Calculated properties

When Li2RhIr in P-6m2 is calculated with r2SCAN+rVV10, from the Fermi surface, the mean plasma frequency is 6.83 eV.

When Ti2O3 in Pca21 is calculated with r2SCAN+U, the energy of formation is -3.13 eV/atom. Experimentally, Ti2O3 (β, R-3c) has a formation enthalpy of -1520.9 kJ/mol (298 K).

When Sc₃PbTe₆ in R3̄, no. 148 is calculated with r2SCAN meta-GGA, the volume is 34.1 Å³/atom.

We ran r2SCAN meta-GGA on Sc₂C₃ in I4̄3d, no. 220 and found that its net moment is 0.00 μB/atom.

When Ti₄Ba₃KH₄O₈ in P4/mmm, no. 123 (double counting: following, bands: r2scan, kelvin: 600) is calculated with r2SCAN+DMFT at 600 K, paramagnetic, with an assumed rate for phonons, the paramagnet's resistivity at 600 K by DMFT is 237 μΩ cm.

When BiSb4S8 in F-43m is calculated with r2SCAN+rVV10, the energy of formation is -0.18 eV/atom.

We ran r2SCAN meta-GGA on Pt₈Co in I4/mmm, no. 139 and found that its bulk modulus is 260 GPa.

When SnIn₃O₆ in R3, no. 146 is calculated with r2SCAN meta-GGA, the phonon-limited resistivity at 300 K is 52.6 μΩ cm.

When YBa₂Sb₃Te₈ in P2₁/m, no. 11 is calculated with r2SCAN+rVV10, the energy of formation is -0.97 eV/atom.

We ran r2SCAN+U on Cu₂N₄H₁₂SO₄ in P4̄2₁c, no. 114 and found that its volume is 9.4 Å³/atom.

We ran r2SCAN meta-GGA on IrBe₄O₇ in F4̄3m, no. 216 and found that its energy of formation is -2.15 eV/atom.

When B2 FeCo in Pm-3m is calculated with phonons alone in PBEsol, with the spins held in order, at 300 K, the phonon-limited resistivity at 300 K is 2.44 μΩ cm and the phonon-limited mean free path of electrons at 300 K is 59.9 nm. Measurements on FeCo (phase not stated) find a resistivity of 7 μΩ cm (298 K, V-free equiatomic alloy).